Formula	Space group	System	Theory	Remark	Result
CaPd2SiP	I4mm	-	r²SCAN	-	DOS near E_F (about ±0.2 eV) 0.411 states/eV per atom; shear modulus (VRH average) 47.14 GPa; VRH-averaged elastic modulus E 125.1 GPa; elastic modulus C11 188.4 GPa; elastic modulus C12 60.43 GPa; elastic modulus C13 99.99 GPa
Pt₃CuAl₂	P4/mmm	-	MS-PBEl	-	DOS near E_F (about ±0.4 eV) 0.312 states/eV per atom
HfCr₂Al₅	C2/m	Y_Hf defect, 1 in 4	HSE06	-	DOS near E_F (about ±0.4 eV) 0.262 states/eV per atom; spin polarization around the Fermi energy -3.90 %; net μ_spin per cell 28.74 μB; largest on-site spin moment 3.655 μB
RuNi₂Ga₃	P4/mmm	(101)-oriented surface, 8.4 Å film	GGA-PBEsol	-	γ_surf 2.0 J/m2
Ti₃InS₆	R-3	(11-20)-oriented surface, 5.8 Å film	rev-vdW-DF2	doubtful: it includes the strain energy of another functional's geometry	γ_surf 0.5 J/m2
At₂Br	C2	free-standing 2D crystal, 1 layer	r2SCAN+D3(BJ)	-	cleavage energy 0.2 J/m2
MgW₂O₆	Pmn2₁	-	GGA-PBEsol	-	DOS near E_F (about ±0.4 eV) 0.329 states/eV per atom
Ni₄Cu₃Al	I4/mmm	(100)-oriented surface, 3.6 Å film	EAM (force field)	-	γ_surf 1.6 J/m2
Ca₅Pb₃	P6₃/mcm	(10-11)-oriented surface, 10.4 Å film	r²SCAN	-	EA 2.8 eV
Cu₂CdSnS₃Se	Cm	neutral S_Se defect, 32-atom cell, from the pure elements	PBEsol+D3	doubtful: it includes the strain energy of another functional's geometry	defect formation enthalpy ΔH_f -0.3 eV
CdP₂	Pna2₁	Fe_Cd defect, 1 in 8	HSE06	-	energy of substitution 0.3 eV
BeMg2ZnS4	C2	-	MACE-MPA-0 (machine-learned potential)	-	mixing enthalpy with respect to I-42m BeZn₃S₄ and I-42m BeMg₃S₄ 1.370 meV per atom
TaNb₂CN₂	P3m1	-	HSE06	-	DOS near E_F (about ±0.4 eV) 0.240 states/eV per atom
NaSr₄B₃N₆	Im-3m	neutral V_Sr defect, 28-atom cell	EV93	doubtful: the moment doesn't fit the electron count, so bands are partly filled on this k-mesh	net μ_spin per cell 1.788 μB; largest on-site spin moment 0.122 μB
TiTa2W2Mo4	C2/m	(100) surface, 6.4 Å film	GGA-PBEsol	-	γ_surf 3.5 J/m2
Ir₂CoZn	I-4m2	(100)-oriented surface, 5.5 Å film	PBEsol+DMFT	-	maximum long-time d-shell magnetic moment in the paramagnetic phase 1.419 μB; highest instantaneous on-site magnetic moment of the d electrons 1.796 μB; quasiparticle mass enhancement 2.482
HfTiAuCu	P4mm	(110)-oriented surface, 6.9 Å film	HISS	-	DOS near E_F (about ±0.2 eV) 0.425 states/eV per atom
GdSn₂	Cmcm	-	r²SCAN	-	magnetic moment 2.4 μB/atom
SeS	P2₁2₁2₁	Sb_Se defect (site 2 of 2), 1 in 16	rVV10	doubtful	calculated width of the largest electronic gap close to E_F 0.338 eV
AlBN₂	P-4m2	(100)-oriented surface, 4.2 Å film	HSE06	-	ionisation energy 6.1 eV
CaScSe₂	R-3m	(11-20)-oriented surface, 3.9 Å film	r²SCAN	-	γ_surf 0.8 J/m2
LaFe₂PN	Cmcm	-	GGA-PBEsol	without LO-TO splitting	highest optical phonon frequency at Γ 788 cm⁻¹
Ni3Zn4	P63/m	neutral C interstitial, 28-atom cell	HSE06	-	DOS near E_F (about ±0.4 eV) 0.295 states/eV per atom
Hf₄Ir₃Cu	Pmm2	Ni_Cu defect, 1 in 4	GGA-PBEsol	-	DOS near E_F (about ±0.4 eV) 0.608 states/eV per atom